Compound, Symmetry, System, Method, Remark, Result
Σ5 (210)[001] symmetric tilt grain boundary in bcc W, -, -, PBEsol, not checked against measurements, W_sep 5.43 J m⁻²
clean Si0.5Ge0.5(100)-p(2×2) with buckled dimers, -, surface Si atom (bonded to Si and 3 Ge; 1.6 Å below the surface's top heavy atom), r²SCAN ΔSCF on r²SCAN+rVV10 geometries, one random arrangement of the alloy, "Si 2p3/2 core-electron binding energy (CEBE) relative to vacuum after calibration to a single measured line 104.17 eV; Si 2p3/2 relative binding energy (substrate line set to zero) -0.03 eV; Si 2p3/2 BE shift from the substrate line (initial-state part only) 0.04 eV; Si 2p3/2 XPS shift due to final-state effects, measured from the substrate's own peak -0.07 eV"
gaseous ScMe, -, name: methylscandium, B2GP-PLYP-D3(BJ)//ωB97X-D3(BJ), "not checked against measurements; not a one-electron transition, so may not be a spectrum's first strong band", first vertical ionization energy 6.21 eV
amorphous InGaZnO4, -, "O atom (bonded to 1 In, 1 Ga and 2 Zn; 3.16 Å from the defect) at an O vacancy holding one H (charge -1; as H on metal; the missing O was bonded to 1 Ga and 2 Zn; nearest metals Ga at 1.8 Å, Zn at 2.1 Å, In at 2.5 Å, Zn at 3.0 Å and Zn at 3.4 Å)", LAK on r²SCAN geometries, "such values missed their lab check; a learned potential made the glass; metals trap two of the electrons, and in HSE06 such forms are almost never as stable as charge +1; includes a lasting rearrangement of the glass; the sign means little, as η is near 1", C_Q(¹⁷O) -2.72 MHz
pristine monoclinic ZrO2(-111), -, "surface Zr atom (bonded to 6 O, and to Cl of the adsorbate; 1.4 Å below the adsorbate-free surface's top heavy atom; one of 4 alike) beside intact adsorbed HfCl4, coverage 0.75 per nm²", r²SCAN ΔSCF on r²SCAN+rVV10 geometries, "its lab check passed, but had no case like this; partly dissociated, with a bond stretched by over 18%; its calibration, in a metal, may not carry over; less sure for a transition metal in a compound", "Zr 3d5/2 BE (vs. E_vac of the adsorbate-free surface, one-point calibration to experiment) 186.73 eV"
gas-phase reaction CH3CH(CH3)OH → CH3CHOH + CH3, -, -, a collision-limit estimate on ωB97M(2)//PBE0-D3(BJ) with Lindemann falloff, not checked against measurements, "log10(k_max / s⁻¹) at 300 °C in 100 Pa N2, with k_max an upper bound on the rate constant -14.3"
an isolated pair of neutral C and Sn atoms, -, lowest electronic state found, scalar-relativistic r²SCAN, -, ε_HOMO(R = 0.15 Å) -7.92 eV; ε_HOMO(R = 0.2 Å) -7.79 eV; ε_HOMO(R = 0.25 Å) -7.84 eV; ε_HOMO(R = 0.3 Å) -7.33 eV; ε_HOMO(R = 0.35 Å) -7.12 eV; ε_HOMO(R = 0.4 Å) -7.29 eV
the reaction acac* → CH3C(O)CHC(CH2)O* + H* on Si-terminated PtSi(011) (axes b < a < c), -, acac: acetylacetonate, RPBE//rev-vdW-DF2, -, transition-state energy relative to the adsorbed reactant 0.70 eV
α-quartz SiO2, P3221, "C on O's site next to S on O's site, charge 0, atom: Si with 3 O at 1.60 to 1.62 Å and 1 S at 2.23 Å, 2.2 Å from the defect", r²SCAN ΔSCF, "such values missed their lab check; the frozen core may make Si's shifts 10 to 20% too large; less sure, as charge may have moved towards the hole", Si 2p core-level shift relative to the perfect crystal -0.41 eV; final-state relaxation contribution to the Si 2p BE shift from the perfect-lattice value -0.83 eV
cyclic adsorbate cyclo[C(CHC)CCHCHCH] on an Ir(111) slab, -, -, rev-vdW-DF2, -, smallest bond length between C of the adsorbate and Ir of the surface 1.99 angstrom; d_max(C-C) within the adsorbate 1.52 angstrom
gas-phase dissociative electron attachment e⁻ + BMe(OMe) → BMe + OCH3⁻, -, -, CCSD(T)//ωB97X-D3(BJ), not checked against measurements, thermodynamic threshold energy at 0 K 3.06 eV
CH3OH/RuAl(100) (Al-terminated), -, -, rev-vdW-DF2, this method missed its lab check, "ΔE_ads (negative for stable adsorption) -0.77 eV; reaction energy to form it from the gases CH4, H2O and H2 0.41 eV"
tetragonal (P42/nmc) HfO2 with La on 6.25% of the cation sites and compensating vacancies on 1.56% of the O sites, -, "stress-free, one quasi-random Hf30La2O63 cell", HSE06 on r²SCAN+rVV10 geometries, "not checked against measurements; the tetragonal cell is distorted, and is tetragonal only on average", "offset of the highest occupied level from that of the polar Pca2_1 phase, aligned at the anions -0.04 eV; CBM relative to the polar Pca21 phase's CBM, anion-aligned 0.75 eV"
polar orthorhombic (Pca21) Hf0.5Zr0.5O2 with Ce on 6.25% of the cation sites, -, "clamped to the polar phase's (111) plane at 0% biaxial strain, in its own lowest orientation, one quasi-random Hf15Zr15Ce2O64 cell", r²SCAN+rVV10, not checked against measurements, pseudocubic short-axis length 5.072 angstrom; intermediate-length cell edge in the pseudocubic setting 5.095 angstrom; longest pseudocubic lattice parameter 5.265 angstrom
clean α-Al2O3(0001), -, "reaction AlCl3(PMe3)* + 3 H* (on O) → Al vacancy holding 3 H + AlCl3(PMe3)(g) at a top Al atom (originally bonded to 3 O), 1.37 nm² cell", r²SCAN+rVV10, not checked against measurements; a state may be metastable, energy cost of releasing the etch product from the surface into the gas phase 2.89 eV
formation of Mo(NH)* and (CH3)3CNH* from Mo((CH3)3CNH)(NH)* on the Mo/N-terminated (001) facet of β-phase Mo2N, -, -, r²SCAN+rVV10//rev-vdW-DF2, the same calculation in rev-vdW-DF2 missed its lab check; no saddle was found on the path, peak energy of the proposed reaction pathway with respect to the adsorbed reactant 1.23 eV
the gas-phase ion-pair formation e⁻ + Cu(CNMe) → Cu⁺ + CNMe⁻ (as loosely held pieces) + e⁻, -, CNMe: methyl isocyanide, B2GP-PLYP-D3(BJ)//ωB97X-D3(BJ), not checked against measurements, thermodynamic threshold energy at 0 K 8.78 eV
4H-carborundum, -, "substitutional P impurity at the Si site next to a native C interstitial (P_Si–C_i), 4H polytype, charge +1, spin 1, on the hexagonal site of Si, about Cs symmetry", r²SCAN on HSE06 geometries, such values missed their lab check; not corrected for spin contamination, axial ZFS DSS from the spin-spin interaction alone 1974 MHz; absolute value of the rhombic ZFS parameter E (spin-spin part) 180 MHz
HfF4 in amorphous form, -, "reaction Hf* + 4 F* + 4 HCOOH(g) → Hf vacancy + Hf(HCOO)4(g) + 4 HF(g) at a top Hf atom (originally bonded to 6 F), 1.39 nm² cell", RPBE//r²SCAN+rVV10, r2SCAN+rVV10 missed its lab check on which materials etch; one site of one small amorphous model, overall energy of reaction per atom etched 2.42 eV
"aqueous conversion of [Ru(C2H3O3)(H2O)4]²⁺ (octahedral, doublet, ligand bound by 1 alcohol OH and 1 carboxyl O, protonated at coordinated alcohol O) to [Ru(C2H4O3)(OH)(H2O)4]²⁺ (octahedral, doublet, ligand bound by 1 carboxyl O, protonated at alcohol O and carboxyl O)", -, "balanced by liquid water; ligand, in any protonation state: glycolate", PBE0-D3(BJ)/SMD//B3LYP-D4 with no outer waters, not checked against measurements, standard-state Gibbs free energy change (25 °C) 24.8 kJ mol⁻¹
MoF6 adsorbed on amorphous HfO2 with 6.7 OH per nm², -, "coverage 0.84 per nm², intact", ωB97M-V//r²SCAN+rVV10, "not checked against measurements; partly dissociated, with a bond stretched by over 18%; one small patch, and a learned potential made the glass; a bond of the surface opens", binding energy to the surface (negative if bound) -2.24 eV
"H⁻ formation from gaseous CHCl by electron-induced ion-pair dissociation, leaving CCl⁺", -, -, ωB97M-V//ωB97X-D3(BJ), not checked against measurements; a ground state's spin is unsure, thermodynamic threshold energy at 0 K 11.40 eV
amorphous In-Zn oxide (In:Zn = 1:3), -, "In atom (neighbours O at 2.07, 2.07, 2.16, 2.22 and 2.35 Å; nearest metal Zn at 3.16 Å; 4.99 Å from the defect) at an O vacancy (charge +1; the missing O was bonded to 2 In and 2 Zn; nearest metals Zn at 1.8 Å, In at 2.1 Å, Zn at 2.2 Å, In at 2.9 Å and Zn at 3.0 Å)", r2SCAN, not checked against measurements; a learned potential made the glass; it may ionize in a larger cell; this method's Ga and In couplings were 30 to 70% too small in two measured radicals; the isotropic part lacks core polarization; this form is never the stable one in HSE06, isotropic ¹¹⁵In HFCC 37.5 MHz; smallest-magnitude principal value of the ¹¹⁵In hyperfine tensor 35.1 MHz; middle eigenvalue of the In-115 hyperfine matrix (ordered by magnitude) 35.5 MHz; largest-magnitude principal value of the ¹¹⁵In hyperfine tensor 42.0 MHz
LuNi4B, "P6/mmm, hexagonal", -, r2SCAN, not checked against measurements, B-p fraction of the projected DOS at the Fermi energy 10 %